Calculations on a C atom (bonded to F and 2 C; one of 2 alike) of intact adsorbed hexafluorobutadiene on clean (110)-oriented GaAs surface (coverage 0.74 per nm²) with r2SCAN ΔSCF on r2SCAN+rVV10 geometries (remark: not checked against measurements) yield an initial-state part of the C 1s shift (relative to C bonded to 2 C and F in gaseous C4F6) of -0.21 eV. Calculations on a C atom (bonded to O and Co; C-O 1.16 Å, C-Co 1.73 Å) of intact adsorbed Co(CO)3(NO) on hydroxylated monoclinic HfO₂(1̄11) surface (2.3 terminal OH/nm², 2.3 bridging OH/nm²) (coverage 0.76 per nm²) with r2SCAN ΔSCF on r2SCAN+rVV10 geometries (remark: not checked against measurements; a bond of the surface opens) yield an initial-state contribution to the C 1s core-level shift relative to C bonded to O and Co in gaseous Co(CO)₃(NO) of -0.11 eV. With PBEsol ΔSCF on HSE06 geometries, we obtain for a C atom (bonded to 1 C at 1.51 Å and 3 Si at 1.94 to 1.98 Å; bonded to the added C; 1.1 Å into the 4H-SiC from the interface) at interstitial C (charge +1; spin moment 1 μB; 0.9 Å into the 4H-SiC from the interface) in a stack of SiO₂ layer on the 4H-SiC(11̄00) surface (remark: atoms' shifts narrowly missed their lab check; one small model of the interface; includes a wider rearrangement of the stack; atoms move off their sites) a ΔE_init(C 1s) relative to the mean binding energy inside defect-free 4H-SiC of 1.56 eV and a core-hole relaxation contribution to the C 1s chemical shift vs. the defect-free 4H-SiC interior average of -0.04 eV. Calculations on a C atom (in C2H5Al; bonded to 3 H and Al) of reacted AlMe2Cl (split into C2H5Al (on Ta), H (on Ta) and Cl (on Ta)) on pristine Ta(110) (coverage 0.81 per nm²) with r2SCAN ΔSCF on r2SCAN+rVV10 geometries (remark: not checked against measurements; other products may be lower) yield an initial-state part of the C 1s shift (relative to C bonded to 3 H and Al in gaseous AlMe2Cl, after adding the adsorbate-free surface's work function) of 0.50 eV.